Calculated properties

With PBE, we obtain for the (110) surface plane of LuRu (space group Pm-3m, No. 221) a surface energy of 1.66 J/m2.

Calculations on AgNbSe3 (space group Cmcm, No. 63) with r²SCAN+rVV10 yield a density of 6.90 g/cm³, an energy above competing phases of 10 meV/atom, a cohesive energy of 4.26 eV/atom and a states at Fermi level of 0.06 per eV per atom.

With PBEsol, we obtain for SiC: 4H-SiC with 3 O added and 1 C removed, in charge state +2, structure 8d5e4d an energy from the start of -2.50 eV.

Calculations on NeArAs4O6 (space group P6/mmm, No. 191) with vdW-DF3-opt2 yield a density of 3.21 g/cm³ and an energy above competing phases of 127 meV/atom.

With r²SCAN+rVV10, we obtain for LaEuAsSe (space group P4/mmm, No. 123) (remark: the magnetic order is undecided) a largest atomic moment of 6.77 μB, a magnetisation of 0.71 T, a size of the spin polarisation at Fermi level of 80 % and a lead of parallel spins over the best other order of 2 meV per magnetic atom.

With r2SCAN, we obtain for HoPtAs (space group P63/mmc, No. 194) a formation energy of -1.38 eV/atom.

Calculations on the (10-12) surface plane of Au5Ga (space group P63/mcm, No. 193) with r2SCAN yield a surface energy of 0.77 J/m2.

With r2SCAN, we obtain for LaPt3Ge2 (space group P6/mmm, No. 191) a density of 12.89 g/cm³, an energy above competing phases of 184 meV/atom, a cohesive energy of 5.54 eV/atom and a states at Fermi level of 0.66 per eV per atom.